Computed values

crystal, space group, functional, theoretical electronic band gap [eV]
ordered PbS0.2Se0.8, "I4/mmm, tetragonal", HSE06, 0.67